Computed values

| Formula | Space group | System | Method | Remark | Result |
|---|---|---|---|---|---|
| rock-salt titanium monocarbide | - | Hf_Ti | DFT (PBEsol) | not checked against measurements | diagonal component of the isotropic elastic dipole tensor, P_11 = P_22 = P_33 (positive for lattice expansion) 8.5 eV |
| zinc-blende ZnS | F-43m | Ge_Zn, minimum-energy configuration at every charge state | r2SCAN meta-GGA | not checked against measurements | isotropic elastic dipole in charge state +2 with the Fermi level at the VBM (positive for lattice expansion) 5.3 eV |
| titanium mononitride (TiN) | - | Co_Ti | RPBE | not checked against measurements | diagonal component of the isotropic elastic dipole tensor, P_11 = P_22 = P_33 (positive for lattice expansion) -1.1 eV |
| molybdenum (Mo) | - | Cr_Mo | RPBE | the same calculation in PBEsol missed its lab check | diagonal component of the isotropic elastic dipole tensor, P_11 = P_22 = P_33 (positive for lattice expansion) -5.7 eV |
| Au | Fm-3m | vanadium (V, which isn't a vacancy) on Au's site | RPBE | the same calculation in PBEsol missed its lab check | diagonal component of the isotropic elastic dipole tensor, P_11 = P_22 = P_33 (positive for lattice expansion) -1.7 eV |
| diamond (carbon) | - | Al_i, in the lowest-energy configuration along its migration path | r2SCAN meta-GGA | this method missed its lab check | isotropic elastic dipole in charge state +3 with the Fermi level at the VBM (positive for lattice expansion) 41.4 eV |
| elemental silver (Ag) | - | (Zr_Ag–Va_Ag) defect complex, in the lowest-energy configuration along its migration path | r2SCAN meta-GGA | a rival form or path lies close; the same calculation in PBEsol missed its lab check | diagonal component of the isotropic elastic dipole tensor, P_11 = P_22 = P_33 (positive for lattice expansion) -0.3 eV |
| silicon (Si) | - | C_Si, minimum-energy configuration at every charge state | r2SCAN meta-GGA | - | isotropic elastic dipole in charge state 0 (positive for lattice expansion) -15.2 eV |